First-principles data

- ordered In0.25Al0.75P0.25Sb0.75 [R3m, #160], -3% uniaxial strain along [11-20], other dimensions held: HSE06 average nearest-neighbor distance ⟨dNN⟩ 2.548 Å, shortest bond length from P to its first coordination sphere 2.354 Å, maximum first-shell P–neighbour separation r_max 2.597 Å
- Cd-Ir-Au compound Cd3IrAu2 [P4/mmm, #123], on the lattice of Mg3IrAu2: r2SCAN average nearest-neighbor distance ⟨dNN⟩ 2.768 Å, average Cd-site bond length (first coordination sphere) 2.915 Å
- Ru3LiSi2 [P4/mmm], on the lattice of Ru3ZnSi2: r2SCAN average nearest-neighbor distance ⟨dNN⟩ 2.489 Å, mean distance between the lithium site and the 14 closest atoms 2.766 Å
- Au-Zn-Al compound AuZn2Al6 [P-62m, #189], on the lattice of NiZn2Al6: r2SCAN average nearest-neighbor distance ⟨dNN⟩ 2.545 Å, mean distance between the gold site and the 9 closest atoms 2.604 Å